At the PBE0-D3(BJ)//ωB97X-D3(BJ) level, the gas-phase ion-pair formation e⁻ + HfCp2(OMe) → HfCp(OMe)⁺ + Cp⁻ + e⁻ (remark: not checked against measurements) shows a thermochemical threshold energy at 0 K of 8.42 eV.

According to r²SCAN on HSE06 geometries, Sn on Ga's site next to interstitial O in InGaZnO4 (P2/m) (Ga and Zn ordered in rows, charge 0, spin 1/2, about C1 symmetry, nucleus: Zn with 5 O at 1.94 to 2.14 Å, 2.14 Å from the atom with the most spin, mean of 2 alike) (remark: this charge is never the stable one; the sign means little, as η is near 1) has a quadrupole coupling eQVzz/h of ⁶⁷Zn of -17.2 MHz.

At the optB88-vdW//rev-vdW-DF2 level, CH$_{3}$NH$_{2}$(ads) on the mixed Ni–Si termination of NiSi(010) (unit cell edges b < a < c) (remark: the same calculation in rev-vdW-DF2 missed its lab check on binding energies) shows a harmonic free energy of adsorption at 10 Pa (200 °C) of -0.13 eV, a harmonic free energy of adsorption at 10 Pa (300 °C) of 0.12 eV and a harmonic free energy of adsorption at 10 Pa (400 °C) of 0.37 eV.

According to ωB97M-V//PBE0-D3(BJ), the gas-phase reaction Sb(nPr)Cl2 → SbCl2 + nPr has a bond dissociation enthalpy at 298 K of 235.9 kJ/mol, a Gibbs energy of reaction at 298 K and 1 bar of 180 kJ/mol, a Gibbs energy of reaction at 500 K and 1 bar of 141 kJ/mol and a Gibbs energy of reaction at 700 K and 1 bar of 102 kJ/mol.

According to PBEsol ΔSCF on r²SCAN+rVV10 geometries, an N atom (bonded to 2 H and C, and to Mo of the surface) of intact adsorbed aniline on clean Mo(110) (coverage 0.89 per nm²) (remark: its lab check passed, but had no case like this) has a core-level N 1s binding energy (from the Fermi level, calibrated to one measured line) of 400.52 eV.

According to r2SCAN meta-GGA, interstitial Pt in β-Si3N4 (P63/m) (in its lowest form at each charge) (remark: not checked against measurements) has a transition level above valence band (+1/0) of 1.22 eV, a pressure coefficient of the transition level's height above the valence band (+1/0) of -1 meV/GPa and a pressure coefficient of the transition level's depth below the conduction band (+1/0) of 15 meV/GPa.

At the PBEsol ΔSCF on r²SCAN+rVV10 geometries level, a surface Si atom (bonded to 3 Co and Si, and to Cl and Mo of the adsorbate; 0.1 Å above the adsorbate-free surface's top heavy atom) beside reacted MoCl5 (split into Cl3Mo (on Co and Si), Cl (on Co and Si) and Cl (on Si)) on bare CoSi2(111), ending in a Si-Co-Si trilayer (coverage 0.91 per nm²) (remark: its lab check passed, but had no case like this; other products may be lower) shows a core-level Si 2p3/2 binding energy (from the Fermi level, calibrated to one measured line) of 99.88 eV and a core-level Si 2p3/2 binding-energy shift (relative to the substrate's own line) of 0.31 eV.

At the r²SCAN+rVV10 level, cluster of 6 W atoms on W(110) (lowest heaped or upright form) shows a shortest W-W distance within the cluster of 2.41 Å, a shortest distance to a surface W atom of 2.47 Å, a net Bader charge on the cluster of -0.29 e, a net Hirshfeld spin moment on the cluster of 0.0 μB and an adhesion energy against the free cluster frozen in this shape (positive if bound) of 24.01 eV.

According to ωB97M-V/C-PCM//B3LYP-D4, the aqueous cleavage of the B-O bond of [B(OH)3-OH]⁻ by H2O2 (keeping its O-O bond) (3 further explicit waters, etchant at 1 mol/L, dissociative path) (remark: this method missed its lab check; the change with temperature is unreliable) has a log10 of the Eyring rate per bond in s⁻¹ (80 °C, 1 mol/L of etchant) of 6.2.

According to ωB97M-V//ωB97X-D3(BJ), gaseous Au(C2H4) (name: (ethylene)gold) has a Au 6s share of the orbital emptied by vertical ionization of 81 %, a C 2p share of the orbital emptied by vertical ionization of 10 %, a share of the orbital emptied by vertical ionization that lies outside the free atoms' occupied shells of 4 % and a root-mean-square radius of the orbital emptied by vertical ionization of 1.9 Å.

At the r²SCAN ΔSCF on r²SCAN+rVV10 geometries level, a C atom (bonded to F and 2 C, and to Ru of the surface; C-F 1.41 Å, C-C 1.44 to 1.47 Å, C-surface Ru 2.14 Å) of intact adsorbed hexafluorobutadiene on bare Ru(0001) (coverage 0.99 per nm²) (remark: its lab check passed, but had no case like this) shows a core-level C 1s binding energy (from the Fermi level, calibrated to one measured line) of 286.12 eV.

At the ωB97M-V/C-PCM//B3LYP-D4 level, the aqueous cleavage of the Sn-O bond of Sn(OH)3-OZn(OH)(H2O)2 (a cluster model of an oxide of In, Ga, Zn or Sn, such as IGZO or ITO) by HF2⁻ (3 further explicit waters, etchant at 1 mol/L, a path on which the metal first binds the new group) (remark: this method missed its lab check; in ωB97M-V/SMD it lies below a neighboring minimum, so is no barrier from that side; includes the metal's uptake of water; the metal may hold too few waters; forms with a further bridge, which can be much lower, were left out) shows a Gibbs energy of the second transition state relative to the separated reactants (H transfer, 25 °C) of -84.4 kJ/mol.